Simulation summary

- Sr2MgRhO6 in I4/m: r²SCAN √⟨u²⟩ per Cartesian component for Sr at 298 K 0.086 Å, √⟨u²⟩ per Cartesian component for Mg at 298 K 0.067 Å, √⟨u²⟩ per Cartesian component for Rh at 298 K 0.054 Å, √⟨u²⟩ per Cartesian component for O at 298 K 0.097 Å